DFT results

compound, space group, case, method, volume [Å^3/atom]
Rb4AuHCl2, No. 10, -, HSE, 37.4
ordered Ta0.5Nb0.5Mo3, No. 123, under biaxial strain of -1% in the (100) plane, PET-MAD-S 1.6 (machine-learned potential), 16.0
Ba4Hg2BiAsSb2, No. 6, -, HSE, 36.8
Zn4SbPN6, Cm, -, MACE-MPA-0 (machine-learned potential), 12.1
HfTiPd2W2, No. 44, +0.75% strain applied along the [010] axis, rev-vdW-DF2, 17.0
In3Ga3SSe5, No. 8, under biaxial strain of +1% in the (001) plane, HSE06+D3(BJ), 25.9
TiNiGe, No. 62, -, MACE-MPA-0 (machine-learned potential), 14.1
Ti3Rh2CoAl3, No. 189, -, r²SCAN+rVV10, 14.5